When Sr₁₆V₇MoO₃₂ [P1̄, triclinic] is calculated with r2SCAN+U, the theoretical density is 5.25 g/cm3 and the ΔE vs. competing phases is 2 meV per atom.

When β-zinc pyrovanadate is calculated with r2SCAN+U, the formation energy of a surface O vacancy is 2.71 eV.

When the Ga₁₆RhSn₇O₃₂(001) surface [Cm, monoclinic] is calculated with r2SCAN (remark: may be polar), the E_surf is 0.8 J m-2.

When Mn₂Zn₅ [C2/c, monoclinic] is calculated with r2SCAN, the bulk modulus B_0 is 91 GPa.